Calculated properties

## Sr-Mg-Zn compound Sr3Mg8Zn3 (space group Immm)
r2SCAN results
reflectance at 450 nm: 68 %
reflectance at 550 nm: 74 %
reflectance at 633 nm: 74 %
reflectance at 650 nm: 74 %

## Cs2Zn3O4 (space group Ibam)
r2SCAN results
energy separation between the two highest valence bands: 0.00 eV

## Ca2InAlF8 (space group P2/m)
r2SCAN results
nearest-neighbour Al–F distance: 1.80 Å
nearest-neighbour Ca–F distance: 2.25 Å
nearest-neighbour In–F distance: 2.41 Å

## TlMoH2Cl8 (space group P-1)
HSE06 results
theoretical minimum direct band gap: 1.42 eV

## VCaSi4O11 (space group Pna21)
r2SCAN+U shifted to the HSE06 gap results
index of refraction along a at a wavelength of 589 nm: 1.53
nb(589 nm): 1.53
c-axis refractive index at 589 nm: 1.58

## La-Pd-Pt-Ga compound La2Pd3PtGa2 (space group P3m1)
r2SCAN results
maximum ρλ over the transport axes: 25.0 ×10⁻¹⁶ Ω m²

## HoSrSi4N7 (space group P63mc)
r2SCAN results
conduction-band effective mass parallel to the ab plane: 0.44 mₑ
electron effective mass along [001]: 0.62 mₑ

## RbGeBr2Cl (space group P4/mmm)
r2SCAN+rVV10 results
occupied Br 4p band center relative to the valence band maximum: -3.81 eV
n(Cl 3p) per atom summed over filled states: 5.5
occupied Cl 3p band center relative to the valence band maximum: -4.19 eV